Computed values

| crystal | case | functional | remark | work function Φ of the adsorbate/substrate system [eV] |
|---|---|---|---|---|
| uncovered (111) face of copper | adsorbed product of the step HfCl4 → HfCl3* + Cl*, coverage 1.14 per nm² | r²SCAN on r²SCAN+rVV10 geometries | the product may have lower forms | 5.09 |
| uncovered (0001) face of ruthenium | intact adsorbed CF3COOH, coverage 0.99 per nm² | r²SCAN on r²SCAN+rVV10 geometries | - | 5.22 |
| bare TiN(100) | intact adsorbed SiH2I2, coverage 0.86 per nm² | r²SCAN on r²SCAN+rVV10 geometries | partly dissociated, with a bond stretched by over 18% | 4.49 |
| bare Ir(111) | intact adsorbed MeSH, coverage 0.98 per nm² | r²SCAN on r²SCAN+rVV10 geometries | - | 4.53 |
| Mo(110) slab with a p(2×1) array of O adatoms in threefold-coordinated hollows (½ monolayer) | adsorbed atomic H, coverage 0.89 per nm² | r²SCAN on r²SCAN+rVV10 geometries | - | 5.15 |
| uncovered (111) face of rhodium | reacted Mo(CO)6 (split into C4MoO4 (on Rh) and 2 × CO (on Rh)), coverage 1.01 per nm² | r²SCAN on r²SCAN+rVV10 geometries | other products may be lower | 6.01 |